Computed values

formula	space group	case	functional	result
La<sub>2</sub>NiSi<sub>2</sub>	C2/m	no spin	r2SCAN	formation energy -0.74 eV per atom
C<sub>8</sub>N<sub>32</sub>Si<sub>15</sub>V	P1	-	r2SCAN	shear modulus 37 GPa; Young's modulus 96 GPa
AgGaTe<sub>3</sub>Zn	I-42d	-	a learned potential, on slabs that it relaxed and DFT didn't	mean surface energy of the equilibrium shape, from slabs that a learned potential relaxed and DFT didn't 0.44 J/m²; share of the equilibrium shape on its main form of face, from slabs that a learned potential relaxed and DFT didn't 44 %; flatness of the equilibrium shape, from slabs that a learned potential relaxed and DFT didn't 1; elongation of the equilibrium shape, from slabs that a learned potential relaxed and DFT didn't 1.08; sphericity of the equilibrium shape, from slabs that a learned potential relaxed and DFT didn't 0.92
CaGa<sub>2</sub>O<sub>4</sub> (calcium gallate)	P2<sub>1</sub>	(011) slab	r2SCAN	surface energy 1.14 J/m²
Ca(OH)Cl (calcium hydroxychloride)	P6<sub>3</sub>mc	-	r2SCAN+U, scaled to measurement	energy of Mn²⁺'s emission from r2SCAN+U 2.02 eV
Ca6Zn2O	P21/c	-	r2SCAN	volume 27.4 Å³ per atom
CeO<sub>6</sub>Ti<sub>2</sub>	C2/m	neutral Ti vacancy defect	r2SCAN	change of the net moment by a vacancy 0.00 μB
Y4Se3	Cmmm	face: (2 0 1)	r2SCAN	surface energy of the lowest termination of (201) 0.57 J/m²; work function of the lowest termination of (201) 2.79 eV
CdHgSSe	R3m	-	r2SCANh	calculated least direct gap 0.67 eV; density 6.47 g/cm³; energy above competing phases 24 meV/atom
Ga<sub>3</sub>Zn<sub>3</sub>Zr<sub>2</sub>	Pmmm	-	r2SCAN	formation energy -0.51 eV per atom
Ba<sub>15</sub>CdF<sub>24</sub>O<sub>4</sub>(20-3) surface	Cm	-	r2SCAN	surface energy 0.39 J/m²
ilmenite-type LiNbO3	R-3	-	r2SCAN	depth of the self-trapped electron's level 2.10 eV; electron self-trapping energy 0.84 eV; self-trapping energy of an electron on a metal or metalloid 0.84 eV